First-principles data

harmonic transition-state theory on rev-vdW-DF2 run on reaction Hf(N(CH3)2)3(NH2)(Cp)* → Hf(N(CH3)2)3Cp(NH)* + H* on Hf/N-terminated HfN(100) (remark: this method missed its lab check on barriers; only an estimate, as no saddle converged) finished: log10(k1/s⁻¹), forward step, T = 200 °C = 2.7, log10(k1/s⁻¹), forward step, T = 300 °C = 4.5, log10(k1/s⁻¹), forward step, T = 400 °C = 5.7, lg(k_rev/s⁻¹) at 300 °C, site-normalised, unit coverages = -3.9
transition-state theory on r2SCAN+rVV10 run on single Mg adatom at a square-microfacet (A-type) step on the Al(111) surface (remark: this method missed its lab check on barriers; the prefactor is assumed, and may be tenfold off) finished: kex,down per path (T = 25 °C) = 1.8e+10 s⁻¹, kex,down per path (T = 100 °C) = 4.3e+10 s⁻¹
r2SCAN + one-dimensional multiphonon theory with HSE06 coupling run on wurtzite AlN [P63mc], Tc on Al's site, net spin 4 μB at charge 0 and 5 μB at charge -1, in a metastable form at charge 0 (remark: such values missed their lab check badly, and real capture can be far faster) finished: direct non-radiative multiphonon capture cross-section for electrons at room temperature, defect initially in charge state 0 = 4.5e-18 cm²
r2SCAN+rVV10 on rev-vdW-DF2 geometries run on clean GaN(10-10), ordered monolayer of the carboxylic acid C7H5F9O2 (R-COOH → RCOO* + H*, R = 1H,1H,2H,2H-perfluorohexyl, H* on a surface anion) (remark: this kind of calculation missed its lab check) finished: packing density with the lowest energy per molecule among 2.03, 2.43 and 3.04 = 2.03 molecules/nm²
PBE0-D3(BJ)/SMD//B3LYP-D4 run on F⁻-induced cleavage of the Si-C bond of SiF3-CH2F in water (cluster model of an as-deposited or plasma-treated low-k film), with 3 extra explicit water molecules and 1 M etchant, via an associative route other than the lowest route identified (remark: this method missed its lab check; rough, as a constrained structure stands in for a saddle) finished: Gibbs free energy barrier at 25 °C (largest rise from the reactants or any preceding minimum) = 122.3 kJ mol⁻¹
r2SCAN+rVV10 run on (0001)-oriented β-Si3N4 with 6.0 NH2 and 6.0 NH surface species per nm², band of the rock of NH2 bonded to Si (one mode per cell) at the reacting site after the step N-H* + SiMe3Cl → N-SiMe2Cl* + CH4, cell area 1.5 nm² (remark: such values missed their lab check in r2SCAN+rVV10; the product may have lower forms) finished: harmonic wavenumber after deuteration (H → D) = 731 1/cm
LDA run on Co at the Σ5(001) twist GB in fcc Ir, dopant on Ir site, 2.71 dopant atoms/nm² (remark: the functionals differ on the solute's moment) finished: moment on the Co solute atom = 0.69 Bohr magnetons
HSE06 (relaxed in HSE06) run on O_i in amorphous Ga2O3, where at net charge 0 the defect is a peroxide dumbbell, its two O ends bound to Ga at 1.97/1.98 Å and 1.94/1.95 Å respectively (remark: a learned potential made the glass; not checked against measurements, and a related check on crystals missed; one site in one model; includes a lasting rearrangement of the glass) finished: charge-state transition level (-1/-2) under the CBM = 2.06 eV, charge-state transition level (0/-2) referenced to the VBM = 1.94 eV, charge-state transition level (-1/-2) referenced to the VBM = 1.55 eV
RPBE//r2SCAN+rVV10 run on bare Ag(111) following oxygen adsorption, 13.9 × 10¹⁴ cm⁻² O added, reaction O(g) → O(surface), 0.86 nm² surface cell (remark: r2SCAN+rVV10 missed its lab check; a rebuilt layer, which a real surface needn't reach) finished: mean reaction energy between zero coverage and this coverage = -2.89 eV
LAK on r2SCAN geometries run on In-Ga-Zn oxide (amorphous, 1:3:6 metal atomic ratio), O atom (bonded to 1 Ga and 2 Zn; 3.88 Å from the defect) at an O vacancy (charge +2; the missing O was bonded to 1 Ga and 2 Zn; nearest metals Zn at 1.8 Å, Ga at 2.4 Å, Zn at 2.5 Å, Zn at 2.7 Å and Ga at 2.8 Å) (remark: such values missed their lab check; a learned potential made the glass; includes a lasting rearrangement of the glass) finished: ¹⁷O quadrupolar coupling constant C_Q = 4.14 MHz
RPBE on r2SCAN geometries run on H-passivated 2×1 Ge(100) surface with each dimer atom capped by a single H, recoil ejection of GeH from the surface, GeH fragment given one common velocity, bound to the surface by 3 Ge-Ge bonds with its Ge 1.45 Å lower than the top atom of the slab, 25° off the outward normal along a random unobstructed azimuth, 1.28 nm² lateral cell, 0 K (remark: the same calculation in r2SCAN missed its lab check on differences between elements' cohesive energies) finished: neutral GeH removal energy at frozen geometry = 4.89 eV
ωB97M-V/SMD//B3LYP-D4 run on silicon cluster Si(SiH3)F2-H: Si-H cleavage by aqueous F⁻ with NH4⁺, 3 extra explicit H2O, [preassociated etchant] = 1 M, associative alternative to the lowest-energy path found (remark: this method missed its lab check; rough, as a constrained structure stands in for a saddle) finished: Gibbs free energy barrier at 25 °C (largest rise from the reactants or any preceding minimum) = 90.9 kJ mol⁻¹